Computed values

According to LAK on r2SCAN geometries, an O atom (bonded to 1 In, 2 Ga and 1 Zn; 3.92 Å from the defect) at an O vacancy holding one H (charge -1; as H on metal; the missing O was bonded to 2 In and 2 Zn; nearest metals In at 1.5 Å, In at 2.1 Å, Zn at 2.5 Å, Zn at 2.6 Å and Ga at 3.9 Å) in a-InGaZnO4 at a low density of 5.24 g/cm³ (remark: such values missed their lab check; a learned potential made the glass; metals trap two of the electrons, and in HSE06 such forms are almost never as stable as charge +1) has a quadrupole coupling C_Q of ¹⁷O of 2.49 MHz.
At the transition-state theory on r2SCAN-D4//PBE0-D3(BJ) level, the gas-phase reaction Si(OH)(OtBu)3 + HF → SiF(OH)(OtBu)2 + tBuOH (remark: not checked against measurements; the barrier from the reactants' complex may be much higher) shows a log10 of the rate per molecule in s⁻¹ under 100 Pa of the co-reactant (200 °C) of -3.3, a log10 of the rate per molecule in s⁻¹ under 100 Pa of the co-reactant (300 °C) of -2.5 and a log10 of the rate per molecule in s⁻¹ under 100 Pa of the co-reactant (400 °C) of -1.8.
According to r2SCAN + one-dimensional multiphonon theory with HSE06 coupling, Ge on Ga's site next to interstitial H in wurtzite GaN (space group P63mc) (net spin 1 μB at charge +1 and 0 μB at charge 0, in a metastable form at charge 0) (remark: one charge is never the lowest (negative U); the pair isn't bound at some charges; other routes probably dominate; such values missed their lab check badly, and real capture can be far faster) has a direct multiphonon capture cross-section at 300 K (hole capture at charge 0) of 5.1e-22 cm².
At the harmonic transition-state theory on RPBE//rev-vdW-DF2 level, the dissociation of adsorbed CH3C(C)C(C)CH3 into adsorbed CH3C(C)C(C)CH2 and H on Ru(0001) shows a log10 of the forward rate constant in s⁻¹ (200 °C) of 3.9, a log10 of the forward rate constant in s⁻¹ (300 °C) of 5.5, a log10 of the forward rate constant in s⁻¹ (400 °C) of 6.6 and a log10 of the backward rate constant in s⁻¹ (300 °C, per site at unit coverages) of 6.2.
At the rev-vdW-DF2 level, the reaction SiI3N(C(CH3)(NCH3))(CH3)* → Me-amd* + SiI3* on Sc/Si-terminated ScSi(010) (axes c < a < b) (Me-amd: N,N'-dimethylacetamidinate) (remark: this method missed its lab check; it probably has a faster way to split; only an estimate, as no saddle converged; a reactant or product has no intact minimum) shows an energy of the transition state relative to the gas-phase reactant of -1.71 eV.
At the PBE0-D3(BJ)/SMD//B3LYP-D4 level, the aqueous reaction of water with the GaN model cluster Ga(OH)2(H2O)-NHGa(OH)2(H2O) that breaks the Ga–N bond (hydrolysis pathway, in pure water, 3 extra water molecules treated explicitly) (remark: this method missed its lab check; the change with temperature is unreliable; the metal has fewer neighbors than in many solids, so may react far more easily than its film; the metal may hold too few waters; ωB97M-V's barriers on metals are below measured ones; forms with a further bridge, which can be much lower, were left out) shows a log10 of the Eyring rate per bond in s⁻¹ (80 °C, in pure water) of 2.9 and a log10 of the Eyring rate per bond in s⁻¹ (160 °C, in pure water) of 4.1.
At the r2SCAN+rVV10//rev-vdW-DF2 level, the reaction Rh(CH2CHCH2)(CO)2(g) + 6 HCOOH(g) → Rh(s) + 11 CO(g) + 11/2 H2(g) + 3 H2O(g) (remark: this method missed its lab check, putting depositions too far uphill) shows an electronic reaction energy of 11.64 eV, a reaction free energy with each gas at 1 bar (200 °C) of 1.70 eV, a reaction free energy with each gas at 1 bar (300 °C) of -0.02 eV and a reaction free energy with each gas at 1 bar (400 °C) of -1.74 eV.
According to PBE0-D3(BJ), gaseous Sc(hfac)3 (hfac: hexafluoroacetylacetonato) has a dipole moment of 0.01 D, a HOMO energy of -8.34 eV, a computed HOMO-LUMO gap of 4.77 eV, a zero-point energy of 531.1 kJ/mol, a standard entropy at 298 K of 959 J/(mol K) and a harmonic wavenumber of the strongest infrared band of 1699 cm-1.